Computed values

Crystal; Space group; System; Functional; Remark; Result
InPbSb; P63mc, No. 186; +3% biaxial strain in (0001), no Poisson relaxation; DFT-PBEsol; -; "energy relative to the unstrained cell 13.53 meV/atom; mean in-plane stress, positive in tension 2.143 GPa"
Co3Pd4Ni; Pmm2; -1% uniaxial strain along [010]; PET-OMat-S (machine-learned potential); -; "energy relative to the unstrained cell 0.880 meV/atom; uniaxial stress, positive in tension -2.148 GPa"
Zr3O; R-3c, No. 167; +3% biaxial strain in (11-20), no Poisson relaxation; SevenNet-0 (machine-learned potential); -; "energy relative to the unstrained cell 20.37 meV/atom; mean in-plane stress, positive in tension 5.616 GPa"
SBN50; P2/m, No. 10; under biaxial strain of -2.4% in the (100) plane; DFT-PBEsol; -; "energy relative to the unstrained cell 8.432 meV/atom; mean in-plane stress, positive in tension -4.038 GPa"
NaHCl2; Pnnm, No. 58; ε = +4.5% along [010], all other strain components zero; DFT-PBEsol; -; "energy relative to the unstrained cell 3.042 meV/atom; uniaxial stress, positive in tension 1.109 GPa"
Cd2Hg3S5; R3m; -2.4% uniaxial strain along [1-100]; Stillinger-Weber (force field); -; "energy relative to the unstrained cell 3.806 meV/atom; uniaxial stress, positive in tension -2.007 GPa"
Na4UO5; I4/m, No. 87; +0.75% uniaxial deformation along [001]; DFT-PBEsol; -; "energy relative to the unstrained cell 0.301 meV/atom; uniaxial stress, positive in tension 1.011 GPa"
CdSnSeTe; -; nanosheet, under an in-plane biaxial strain of -1%; DFT-PBEsol; -; "energy relative to the unstrained cell 1.484 meV/atom; mean in-plane stress, positive in tension -0.354 N/m"
Hg2Zn3S2Te3; R3m, No. 160; ε = +3% along [1-100], all other strain components zero; N12; -; "energy relative to the unstrained cell 4.100 meV/atom; uniaxial stress, positive in tension 1.679 GPa"
Mn3P; I-4; +1.6% uniaxial strain along [001]; DFT-r2SCAN; doubtful; "energy relative to the unstrained cell 2.053 meV/atom; uniaxial stress, positive in tension 3.100 GPa"
Ti2CoCuAl4; R-3m, No. 166; under biaxial strain of +1% in the (11-20) plane; SevenNet-l3i5 (machine-learned potential); -; "energy relative to the unstrained cell 1.213 meV/atom; mean in-plane stress, positive in tension 1.346 GPa"
full-Heusler TiRu2Si; -; ε = +1% along [110], all other strain components zero; DFT-r2SCAN; -; "energy relative to the unstrained cell 1.612 meV/atom; uniaxial stress, positive in tension 4.427 GPa"
Pb4SnS3Se2; I4/mmm, No. 139; -2% uniaxial deformation along [110]; N12; -; "energy relative to the unstrained cell 4.842 meV/atom; uniaxial stress, positive in tension -2.829 GPa"
In2Ti2O7; C2/m, No. 12; under biaxial strain of +2% in the (001) plane; DFT-r2SCAN; -; "energy relative to the unstrained cell 6.663 meV/atom; mean in-plane stress, positive in tension 4.019 GPa"
potassium hexafluoroantimonate; Fm-3m, No. 225; ε = +1.5% along [001], all other strain components zero; DFT (LDA); -; "energy relative to the unstrained cell 0.256 meV/atom; uniaxial stress, positive in tension 0.795 GPa"
HfW4Si3C8; P3m1, No. 156; under biaxial strain of +3% in the (0001) plane; SevenNet-0 (machine-learned potential); doubtful: it relaxed to a cell whose proportions differ from the given one's by over 8%; "energy relative to the unstrained cell -37.39 meV/atom; mean in-plane stress, positive in tension -11.14 GPa"
ZrTeSe4; C2/m, No. 12; under biaxial strain of +1.5% in the (100) plane; rev-vdW-DF2; -; "energy relative to the unstrained cell 3.836 meV/atom; mean in-plane stress, positive in tension 1.541 GPa"
NaCl-type gallium nitride; -; under biaxial strain of -0.75% in the (110) plane; r2SCAN+rVV10; -; "energy relative to the unstrained cell 1.932 meV/atom; mean in-plane stress, positive in tension -4.480 GPa"
Sn3Si3N8; C2, No. 5; +1% uniaxial deformation along [001]; DFT-r2SCAN; -; "energy relative to the unstrained cell 0.555 meV/atom; uniaxial stress, positive in tension 1.585 GPa"
nitrous oxide; Pnma, No. 62; shear strain of +2.25% between the [001] and [100] directions; rev-vdW-DF2; -; "energy relative to the unstrained cell 0.103 meV/atom; shear stress 0.091 GPa"
CO2-III; Cmce; +2.25% biaxial strain in the (010) plane; r2SCAN+D4; -; "energy relative to the unstrained cell 0.736 meV/atom; mean in-plane stress, positive in tension 0.357 GPa"
H4Hg2N2BrCl; Pmm2, No. 25; under biaxial strain of -2.4% in the (001) plane; PET-OMAD-S (machine-learned potential); -; "energy relative to the unstrained cell 2.604 meV/atom; mean in-plane stress, positive in tension -1.113 GPa"
wurtzite-kesterite Ag2ZnSiS4; -; +3% uniaxial deformation along [010]; PET-OMAD-S (machine-learned potential); -; "energy relative to the unstrained cell 3.252 meV/atom; uniaxial stress, positive in tension 1.752 GPa"
CoNiP; P4/nmm, No. 129; under biaxial strain of +3% in the (100) plane; MACE-MPA-0 (machine-learned potential); -; "energy relative to the unstrained cell 14.25 meV/atom; mean in-plane stress, positive in tension 6.510 GPa"